Calculations on the (S_O + S_O) complex in monoclinic HfO₂ in P2₁/c (charge 0, on the O site with 3 Hf at 2.04 to 2.14 Å, atom: Hf with 5 O at 2.07 to 2.31 Å and 2 S at 2.39 to 2.43 Å, 2.4 Å from the defect) with PBEsol ΔSCF on r²SCAN geometries (remark: such values missed their lab check, which had only other elements; the frozen core may make Hf's shifts 10 to 20% too large) yield a Hf 4f XPS chemical shift relative to the defect-free host of -0.53 eV.